SiOCH, modeled as methylated amorphous SiO2 with 2.8 Si-CH3 and 1.4 OH per nm², reaction O-H* + Hf(NMe2)4 → O-Hf(NMe2)3* + HNMe2 (Hf(NMe2)4 = tetrakis(dimethylamido)hafnium) at a full inhibitor layer of (dimethylamino)trimethylsilane (bound by SiMe3(NMe2) + H* → SiC3H9* + C2H7N; 0.7 per nm²), 1.45 nm² supercell, gas pressure 10 Pa / transition-state theory on rev-vdW-DF2//r²SCAN+rVV10 (remark: not checked against measurements; from a constrained structure, not a true saddle; one patch of a glass that a learned potential made; the slab may have a lower form; the top may be a constrained point on the way into the layer; with estimated vibrations) / E_a(from adsorbed state, 250 °C) in the Arrhenius rate law: 0.64 eV / base-10 logarithm of the unimolecular rate constant from the adsorbed state in s⁻¹ at 250 °C: 3.8 / log10 of the back-reaction rate constant in s⁻¹ at 250 °C: 0.1 / log10 of the reactive sticking probability at 250 °C: -9.0
amorphous Si3N4 with surface densities of 4.3 NH2 and 4.3 NH per nm², reaction N-H* + HfI4 → N-HfI3* + HI, 1.16 nm² supercell, gas pressure 10 Pa / transition-state theory on rev-vdW-DF2//r²SCAN+rVV10 (remark: this method missed its lab check on sticking probabilities; includes a surface proton's move; its edge-sharing tetrahedra may be unusually reactive; one patch of a glass that a learned potential made; the slab has a lower form) / E_a(from adsorbed state, 250 °C) in the Arrhenius rate law: 0.92 eV / base-10 logarithm of the unimolecular rate constant from the adsorbed state in s⁻¹ at 250 °C: 2.9